near-interface V_N, Si3N4 on the polar faces of Al0.25Ga0.75N, Al0.25Ga0.75N side of interface 1 (metal face (0001), against Si3N4), 1.4 Å deep, coordinated by 4 Ga by TASK (remark: one site in one model; the same calculation in HSE06 missed its lab check) → E(+3/+1) − EV, with EV of Al0.25Ga0.75N 0.11 eV, E(+1/0) − EV, with EV of Al0.25Ga0.75N 2.85 eV, E(0/-1) − EV, with EV of Al0.25Ga0.75N 3.09 eV
interstitial hydrogen close to the interface between Al2O3 and Al0.25Ga0.75N(0001), 5.0 Å into the Al0.25Ga0.75N from interface 2, the N face, (000-1), of Al0.25Ga0.75N against Al2O3, bonded to 1 N at charge +1, bonded to 1 Al + 2 Ga at charge -1 by HISS (remark: one site in one model; the same calculation in HSE06 missed its lab check) → E(+1/-1) − EV, with EV of Al0.25Ga0.75N 3.48 eV